1. Fe5CdO8 [F-43m], 3 GPa: LDA density of electronic states g(E) within roughly 0.4 eV on either side of the Fermi level 0.705 states/eV per atom, spin polarisation of the electronic states near the Fermi level -29.82 %, maximum atom-resolved spin moment 3.637 μ_B
2. CaLaAuSi3 [Amm2], -2.25% (001) biaxial strain, out-of-plane dimension fixed: LDA (remark: doubtful) density of electronic states g(E) within roughly 0.4 eV on either side of the Fermi level 0.440 states/eV per atom, ΔE vs. the undeformed cell 13.25 meV atom⁻¹
3. simple cubic Sn: r2SCAN density of electronic states g(E) within roughly 0.4 eV on either side of the Fermi level 0.534 states/eV per atom
4. PdSi [Pmmn]: PBE density of electronic states g(E) within roughly 0.4 eV on either side of the Fermi level 0.242 states/eV per atom